First-principles data

Within PBEsol, neutral interstitial B in intermetallic BaNi2Ga2 (space group Cmcm, No. 63) (30-atom host supercell, chemical potentials taken from the elemental phases) is found to have a formation enthalpy of 0.18 eV.

Within OFR2, neutral interstitial Cu in intermetallic CaMg2Cu2 (space group I4/mmm, No. 139) (25-atom host supercell, chemical potentials taken from the elemental phases) (remark: doubtful: it includes the strain energy of another functional's geometry) is found to have a formation enthalpy of 1.03 eV.

Within PBEsol, a neutral In vacancy (site 4 of 7) in In7P3As4 (space group R3m) (42-atom cell, from the pure elements) (remark: doubtful) is found to have a formation enthalpy of 3.37 eV.

A neutral Ti antisite on the Ir site in intermetallic TiIr4Zn2Ga (space group P4/mmm, No. 123) (32-atom host supercell, chemical potentials taken from the elemental phases) was studied in r2SCAN+SOC (remark: doubtful: it includes the strain energy of another functional's geometry), where its formation enthalpy equals 0.65 eV.